DFT results

Na3Ni2CoO6 (C2/m)
functional: r²SCAN+U
formation energy: -1.38 eV per atom

K3LuF6 (C2/m, No. 12)
functional: DFT (r2SCAN)
formation energy: -3.55 eV per atom